At the DFT-r2SCAN level, Al on Zn's site next to Li on Zn's site in wurtzite ZnO (space group P63mc) (charge 0, Cs symmetry, atom: the defect's Li, with 4 O as neighbours) shows a single-atom (Einstein) wavenumber (stiffest axis, with all other atoms held) of 462 cm-1, a single-atom (Einstein) wavenumber (middle axis, with all other atoms held) of 452 cm-1 and a single-atom (Einstein) wavenumber (softest axis, with all other atoms held) of 376 cm-1.
At the DFT-r2SCAN level, a vacant Ge site complexed with a Si atom occupying a Ge lattice site (Va_Ge–Si_Ge) in rutile GeO2 (space group P4_2/mnm) (charge -2, C1 symmetry, atom: the defect's Si, with 6 O as neighbours) shows a single-atom (Einstein) wavenumber (stiffest axis, with all other atoms held) of 544 cm-1, a single-atom (Einstein) wavenumber (middle axis, with all other atoms held) of 471 cm-1 and a single-atom (Einstein) wavenumber (softest axis, with all other atoms held) of 455 cm-1.
At the PBEsol at r2SCAN's lattice level, a S atom occupying an O lattice site (S_O) in monoclinic HfO2 (charge -1, at a 3-fold site of O, C1 symmetry, atom: the defect's S, with 3 Hf and 5 O as neighbours) shows a single-atom (Einstein) wavenumber (stiffest axis, with all other atoms held) of 498 cm-1.
According to DFT-r2SCAN, a H interstitial complexed with a H interstitial (H_i–H_i) in cubic Sc2O3 (space group Ia-3) (charge 0, C1 symmetry, atom: one of the defect's two H, with 1 H and 3 Sc as neighbours) (remark: the structure may be metastable in r2SCAN) has a single-atom (Einstein) wavenumber (stiffest axis, with all other atoms held) of 3153 cm-1, a single-atom (Einstein) wavenumber (middle axis, with all other atoms held) of 633 cm-1 and a single-atom (Einstein) wavenumber (softest axis, with all other atoms held) of 585 cm-1.
According to DFT-r2SCAN, a vacant As site complexed with a Be atom occupying a Ga lattice site (Va_As–Be_Ga) in CuAu-I ordered In0.5Ga0.5As (space group P-4m2) (In and Ga in alternate (001) planes (the real alloy is mostly random), charge 0, Cs symmetry, atom: the defect's Be, with 3 As as neighbours) has a single-atom (Einstein) wavenumber (stiffest axis, with all other atoms held) of 517 cm-1, a single-atom (Einstein) wavenumber (middle axis, with all other atoms held) of 503 cm-1 and a single-atom (Einstein) wavenumber (softest axis, with all other atoms held) of 287 cm-1.
According to RPBE at r2SCAN's lattice, a Ti atom occupying a Hf lattice site complexed with a P atom occupying a Si lattice site (Ti_Hf–P_Si) in zircon-type HfSiO4 (charge -2, C1 symmetry, atom: the defect's P, with 3 O and 1 Si as neighbours) has a single-atom (Einstein) wavenumber (stiffest axis, with all other atoms held) of 665 cm-1.
According to DFT-r2SCAN, Be on Ga's site next to a vacancy of As in zinc-blende GaAs (space group F-43m) (charge 0, Cs symmetry, atom: the defect's Be, with 3 As as neighbours) has a single-atom (Einstein) wavenumber (stiffest axis, with all other atoms held) of 541 cm-1, a single-atom (Einstein) wavenumber (middle axis, with all other atoms held) of 540 cm-1 and a single-atom (Einstein) wavenumber (softest axis, with all other atoms held) of 291 cm-1.
According to DFT-r2SCAN, a H interstitial complexed with a Cl atom occupying a Te lattice site (H_i–Cl_Te) in cubic CdTe (charge 0, Cs symmetry, atom: the defect's Cl, with 3 Cd and 1 H as neighbours) has a single-atom (Einstein) wavenumber (stiffest axis, with all other atoms held) of 187 cm-1, a single-atom (Einstein) wavenumber (middle axis, with all other atoms held) of 145 cm-1 and a single-atom (Einstein) wavenumber (softest axis, with all other atoms held) of 56 cm-1.
According to HSE06 at r2SCAN's lattice, a Sc atom occupying a Zr lattice site complexed with a Cl atom occupying an O lattice site (Sc_Zr–Cl_O) in baddeleyite (ZrO2) (charge +2, at a 3-fold site of O, C1 symmetry, atom: the defect's Cl, with 1 O, 1 Sc and 2 Zr as neighbours) has a single-atom (Einstein) wavenumber (stiffest axis, with all other atoms held) of 416 cm-1.
According to DFT-r2SCAN, a N atom occupying a Se lattice site complexed with a Cl atom occupying a Se lattice site (N_Se–Cl_Se) in 2H-WSe2 (2H polytype, at the measured lattice, charge 0, C3v symmetry, atom: the defect's Cl, with 3 W and 1 N as neighbours) has a single-atom (Einstein) wavenumber (stiffest axis, with all other atoms held) of 277 cm-1, a single-atom (Einstein) wavenumber (middle axis, with all other atoms held) of 212 cm-1 and a single-atom (Einstein) wavenumber (softest axis, with all other atoms held) of 212 cm-1.
At the DFT-r2SCAN level, Ga on Si's site next to interstitial C in 4H-SiC (space group P63mc) (4H polytype, charge 0, Cs symmetry, atom: the defect's C, with 1 C, 2 Si and 1 Ga as neighbours) shows a single-atom (Einstein) wavenumber (stiffest axis, with all other atoms held) of 1353 cm-1, a single-atom (Einstein) wavenumber (middle axis, with all other atoms held) of 533 cm-1 and a single-atom (Einstein) wavenumber (softest axis, with all other atoms held) of 429 cm-1.
According to DFT-r2SCAN, La on Zr's site next to interstitial H in HfZrO4 (space group Pc) (polar orthorhombic phase, Hf and Zr in alternate (001) planes, charge 0, C1 symmetry, atom: the defect's H, with 1 O, 1 Hf, 1 Zr and 1 La as neighbours) has a single-atom (Einstein) wavenumber (stiffest axis, with all other atoms held) of 3487 cm-1, a single-atom (Einstein) wavenumber (middle axis, with all other atoms held) of 912 cm-1 and a single-atom (Einstein) wavenumber (softest axis, with all other atoms held) of 654 cm-1.
According to DFT-r2SCAN, interstitial O complexed with a Ga atom occupying an In lattice site (O_i–Ga_In) in bixbyite In2O3 (charge +1, C1 symmetry, atom: the defect's O, with 1 O, 1 Ga and 1 In as neighbours) has a single-atom (Einstein) wavenumber (stiffest axis, with all other atoms held) of 773 cm-1, a single-atom (Einstein) wavenumber (middle axis, with all other atoms held) of 430 cm-1 and a single-atom (Einstein) wavenumber (softest axis, with all other atoms held) of 225 cm-1.
According to DFT-r2SCAN, a substitutional Sn impurity complexed with a substitutional N impurity (Sn_Ge–N_Ge) in diamond-cubic Ge (space group Fd-3m) (at the measured lattice, charge +1, C3v symmetry, atom: the defect's N, with 3 Ge and 1 Sn as neighbours) has a single-atom (Einstein) wavenumber (stiffest axis, with all other atoms held) of 406 cm-1, a single-atom (Einstein) wavenumber (middle axis, with all other atoms held) of 386 cm-1 and a single-atom (Einstein) wavenumber (softest axis, with all other atoms held) of 385 cm-1.
At the DFT-r2SCAN level, N on O's site next to Ti on Ga's site in beta-Ga2O3 (space group C2/m) (charge 0, at a 3-fold site of O and a 6-fold site of Ga, Cs symmetry, atom: the defect's N, with 1 Ti and 2 Ga as neighbours) shows a single-atom (Einstein) wavenumber (stiffest axis, with all other atoms held) of 850 cm-1, a single-atom (Einstein) wavenumber (middle axis, with all other atoms held) of 719 cm-1 and a single-atom (Einstein) wavenumber (softest axis, with all other atoms held) of 349 cm-1.